RPBE//r2SCAN+rVV10 predicts that the reaction LaCl3(py)2* + 3 H* (on O) → La vacancy holding 3 H + LaCl3(py)2(g) (py = pyridine) at a top La atom (originally bonded to 6 O) on bare hexagonal La2O3(0001) (1.20 nm² cell) (remark: not checked against measurements; a state may be metastable) has a ΔE<sub>des</sub> of the etch product of -0.13 eV.

ωB97M-V//r2SCAN+rVV10 gives the reaction Pb(CO)* + 2 F* → Pb vacancy + PbF2(CO)(g) at a top Pb atom (originally bonded to 7 F) on β-PbF2(111) (1.35 nm² cell) (remark: not checked against measurements; a state may be metastable; the vacancy's form may be peculiar to r2SCAN+rVV10) a ΔE<sub>des</sub> of the etch product of 1.48 eV.

r2SCAN+rVV10 gives the reaction In(N2H4)* + 3 F* → In vacancy + InF3(N2H4)(g) at a top In atom (originally bonded to 6 F) on InF<sub>3</sub> (01-12) surface (1.17 nm² supercell) (remark: not checked against measurements) a ΔE<sub>des</sub> of the etch product of 4.98 eV.

ωB97M-V//r2SCAN+rVV10 predicts that the reaction Li(NH2)* → Li vacancy + Li(NH2)(g) at a top Li atom (originally bonded to 5 F) on LiF (100) surface (1.18 nm² supercell) (remark: not checked against measurements) has a ΔE<sub>des</sub> of the etch product of 3.43 eV.

HSE06-D3(BJ)//r2SCAN+rVV10 gives the reaction Ga(acnac)2* + F* → Ga vacancy + GaF(acnac)2(g) (acnac = 4-iminopent-2-en-2-olate) at a top Ga atom (originally bonded to 5 F) on GaF<sub>3</sub>(01-12), fivefold site (2.01 nm² supercell) (remark: not checked against measurements; a state may be metastable) a ΔE<sub>des</sub> of the etch product of 3.78 eV.

r2SCAN+rVV10 predicts that the reaction In(OH)2* + F* → In vacancy + InF(OH)2(g) at a top In atom (originally bonded to 3 O and 3 F) on fluorinated bixbyite In2O3(111), with 3.4 F per nm² (1.78 nm² cell) (remark: not checked against measurements) has a ΔE<sub>des</sub> of the etch product of 6.81 eV.

r2SCAN+rVV10 predicts that the reaction Mg(dmae)2* → Mg vacancy + Mg(dmae)2(g) (dmae = 2-dimethylaminoethoxide) at a top Mg atom (originally bonded to 5 Cl) on MgCl<sub>2</sub> (10-14) surface (1.56 nm² supercell) (remark: not checked against measurements) has a ΔE<sub>des</sub> of the etch product of 4.73 eV.

HSE06-D3(BJ)//r2SCAN+rVV10 gives the reaction Cr(Me2amd)* + 2 F* → Cr vacancy + CrF2(Me2amd)(g) (Me2amd = N,N'-dimethylacetamidinate) at a top Cr atom (originally bonded to 5 F) on CrF<sub>3</sub>(01-12), fivefold site (1.27 nm² supercell) (remark: not checked against measurements; includes a rearrangement of the surface) a ΔE<sub>des</sub> of the etch product of 6.73 eV.

r2SCAN+rVV10 predicts that the reaction Cu(SCH3)* + Cl* → Cu vacancy + CuCl(SCH3)(g) at a top Cu atom (originally bonded to 4 Cl) on CuCl<sub>2</sub> (001) surface (1.67 nm² supercell) (remark: not checked against measurements; a lower magnetic state may exist) has a ΔE<sub>des</sub> of the etch product of 3.61 eV.

ωB97M-V//r2SCAN+rVV10 gives the reaction La(acnac)3* → La vacancy + La(acnac)3(g) (acnac = 4-iminopent-2-en-2-olate) at a top La atom (originally bonded to 9 F) on LaF<sub>3</sub> (0001) surface (1.33 nm² supercell) (remark: not checked against measurements; a state may be metastable; crowded by its periodic images) a ΔE<sub>des</sub> of the etch product of 5.02 eV.

r2SCAN+rVV10 gives the reaction Al(CH3COO)2* + F* → AlF(CH3COO)2(g) at the added Al atom (originally bonded to 5 F) on α-AlF<sub>3</sub> (01-12) surface with one additional AlF<sub>3</sub> unit on it (1.92 nm² supercell) (remark: not checked against measurements) a ΔE<sub>des</sub> of the etch product of 4.44 eV.

RPBE//r2SCAN+rVV10 predicts that the reaction Hf(dmae)* + 3 F* → Hf vacancy + HfF3(dmae)(g) (dmae = 2-dimethylaminoethoxide) at a top Hf atom (originally bonded to 6 F; already out on the surface, 6.3 Å from its lattice site) on F-covered monoclinic HfO<sub>2</sub>(-111), 18.3 F atoms/nm² (1.31 nm² supercell with the surface rebuilt) (remark: not checked against measurements; the surface has many rebuilt forms, and lower ones may exist; the surface is metastable, as it has a lower form) has a ΔE<sub>des</sub> of the etch product of -0.30 eV.

HSE06-D3(BJ)//r2SCAN+rVV10 gives the reaction YCl3(NH3)* + 3 H* (on O) → Y vacancy holding 3 H + YCl3(NH3)(g) at a top Y atom (originally bonded to 5 O) on pristine bixbyite Y<sub>2</sub>O<sub>3</sub>(111) surface (1.94 nm² supercell) (remark: not checked against measurements; a state may be metastable) a ΔE<sub>des</sub> of the etch product of 6.71 eV.

rev-vdW-DF2//r2SCAN+rVV10 gives the reaction Zn(dmae)* + F* → Zn vacancy + ZnF(dmae)(g) (dmae = 2-dimethylaminoethoxide) at a top Zn atom (originally bonded to 5 F) on ZnF2(110) (1.65 nm² cell) (remark: not checked against measurements) a ΔE<sub>des</sub> of the etch product of 3.91 eV.

r2SCAN+rVV10 gives the reaction ZrBr4* → ZrBr4(g) at the added Zr atom (originally bonded to 6 F) on β-ZrF<sub>4</sub>(100) with one extra ZrF<sub>4</sub> unit (1.54 nm² supercell) (remark: not checked against measurements; a state may be metastable) a ΔE<sub>des</sub> of the etch product of 1.39 eV.

r2SCAN+rVV10 gives the reaction Sn(OCH3)2* + 2 F* → Sn vacancy + SnF2(OCH3)2(g) at a top Sn atom (originally bonded to 6 F) on SnF<sub>4</sub> (001) surface (1.65 nm² supercell) (remark: not checked against measurements) a ΔE<sub>des</sub> of the etch product of 4.82 eV.